Pb2BO3Br (P321, trigonal) by AM05 => wavenumber of the lowest-lying optical phonon at the Brillouin zone centre (negative if imaginary) 53.95 cm^-1
W2Mo3Ni (Pmmm, orthorhombic) by PBEsol => wavenumber of the lowest-lying optical phonon at the Brillouin zone centre (negative if imaginary) -90.58 cm^-1
Ru4IrCu3Al8 (Amm2, orthorhombic) by PET-OMat-S (machine-learned potential) => wavenumber of the lowest-lying optical phonon at the Brillouin zone centre (negative if imaginary) 86.82 cm^-1
CoCuP (F-43m) by PBEsol => wavenumber of the lowest-lying optical phonon at the Brillouin zone centre (negative if imaginary) 225.6 cm^-1
YTaN2O (Ima2, orthorhombic) by r2SCAN => wavenumber of the lowest-lying optical phonon at the Brillouin zone centre (negative if imaginary) 82.27 cm^-1
CsZnCoH6 (P312, trigonal) by LDA => wavenumber of the lowest-lying optical phonon at the Brillouin zone centre (negative if imaginary) 51.94 cm^-1
YTaO4 (yttrium tantalate) (P-4m2, tetragonal), pressure: 2.5 GPa by SevenNet-0 (machine-learned potential) => wavenumber of the lowest-lying optical phonon at the Brillouin zone centre (negative if imaginary) -117.6 cm^-1
In5BAs4Sb2 (P3m1) by PBEsol => wavenumber of the lowest-lying optical phonon at the Brillouin zone centre (negative if imaginary) 24.22 cm^-1
FeAu3F7 (Cmmm, orthorhombic) by PET-OMat-S (machine-learned potential) (remark: doubtful: it relaxed to a cell whose proportions differ from the given one's by over 8%) => wavenumber of the lowest-lying optical phonon at the Brillouin zone centre (negative if imaginary) 24.11 cm^-1
Ta5Sb (Cmmm, orthorhombic) by SevenNet-l3i5 (machine-learned potential) (remark: doubtful: it relaxed to a cell whose proportions differ from the given one's by over 8%) => wavenumber of the lowest-lying optical phonon at the Brillouin zone centre (negative if imaginary) 39.45 cm^-1
BiV2F9 (P321, trigonal) by PET-OMat-S (machine-learned potential) (remark: doubtful: it relaxed to a cell whose proportions differ from the given one's by over 8%) => wavenumber of the lowest-lying optical phonon at the Brillouin zone centre (negative if imaginary) 56.05 cm^-1
InAl2P2Sb (Cm) by PBEsol => wavenumber of the lowest-lying optical phonon at the Brillouin zone centre (negative if imaginary) 65.07 cm^-1
Zr2MnIr2CuAl2 (P-4m2) by MACE-MPA-0 (machine-learned potential) => wavenumber of the lowest-lying optical phonon at the Brillouin zone centre (negative if imaginary) 56.26 cm^-1
CaMnCl5 (C2/c) by MACE-MPA-0 (machine-learned potential) => wavenumber of the lowest-lying optical phonon at the Brillouin zone centre (negative if imaginary) -48.82 cm^-1
Fr8Pd4SbP3 (Imm2, orthorhombic) by PET-MAD-S 1.6 (machine-learned potential) => wavenumber of the lowest-lying optical phonon at the Brillouin zone centre (negative if imaginary) 26.47 cm^-1
C6H6BrN (P21/m, monoclinic), pressure: 3 GPa by PET-OMAD-S+D3(BJ) (machine-learned potential) => wavenumber of the lowest-lying optical phonon at the Brillouin zone centre (negative if imaginary) 24.96 cm^-1